Calculated properties

With r2SCAN+rVV10, we obtain for AsH3 adsorbed on fluorinated bixbyite Y2O3(111), with 3.1 bridging F per nm² (coverage 0.52 per nm², intact) a shortest adsorbate–surface As–Y distance of 3.18 angstrom and a maximum change in As–H bond length upon adsorption of -0.012 angstrom.